First-principles data

r2SCAN gives ordered Hf0.25Ti0.75Pd3 in No. 123 a states at the Fermi level per eV per atom of its element (Hf 5d) of 0.14, a states at the Fermi level per eV per atom of its element (Ti 3d) of 1.15 and a states at the Fermi level per eV per atom of its element (Pd 4d) of 0.061.
r2SCAN shifted to the HSE06 gap predicts that LiCuF5 in No. 15 has a refractive index at 589 nm (along b) of 2.00, a refractive index at 589 nm (at 31° from c) of 2.09 and a refractive index at 589 nm (at 58° from a) of 4.80.
r2SCAN+U gives SrMnPuO6 in No. 163 a mean Bader basin volume (Sr) of 17.7 Å³, a mean Bader basin volume (Mn) of 6.7 Å³, a mean Bader basin volume (Pu) of 14.2 Å³ and a mean Bader basin volume (O) of 15.0 Å³.
r2SCAN predicts that HfZr2AgN in No. 123 has a quadrupole coupling size (Zr) of 57.9 MHz, a highest NQR line (Zr) of 17.4 MHz, a field gradient Vzz (Ag) of -1.27 ×10²¹ V/m², a field gradient's asymmetry (Ag) of 0.00 and a field gradient Vzz (N) of 0.04 ×10²¹ V/m².
r2SCAN gives Mg8CuGa2 in No. 12 a resistivity times mean free path along worst axis of 15.9 ×10⁻¹⁶ Ω m².
r2SCAN+U predicts that CaFe2O2(PO4)2 in No. 70 has a resistivity times mean free path along worst axis of 748 ×10⁻¹⁶ Ω m² and a spin polarisation of current of 100 %.
r2SCAN+U gives MnFeO(BO3) in No. 62 a mean Bader basin volume (Mn) of 9.6 Å³, a mean Bader basin volume (Fe) of 7.9 Å³, a mean Bader basin volume (B) of 1.6 Å³ and a mean Bader basin volume (O) of 13.1 Å³.
r2SCAN+rVV10 predicts that Fr2TlBr4 in No. 139 has a states at Fermi level with spin-orbit coupling of 0.13 per eV per atom.